{"formula": "AgBr₄Cs₅", "sg": "I4/mmm, No. 139", "xc": "r2SCAN+rVV10 shifted to the HSE06 gap", "refractive index at 589 nm (across c)": 1.99, "refractive index at 589 nm (along c)": 1.88}
{"formula": "CaLa₃Sb₄", "sg": "Pm-3m, No. 221", "xc": "r2SCAN+rVV10", "mean Bader charge (Ca) [e]": 1.42, "mean Bader charge (La) [e]": 1.59, "mean Bader charge (Sb) [e]": -1.55}
{"formula": "BiHf₂Sb", "sg": "P4mm, No. 99", "xc": "DFT-r2SCAN", "interband ε2 (3 eV)": 15, "interband ε2 (5 eV)": 12}
{"formula": "Fe2MnGe", "sg": "Fm-3m", "xc": "DFT-r2SCAN", "log moment slope with log volume": 1.50, "hydrostatic bulk modulus [GPa]": 124}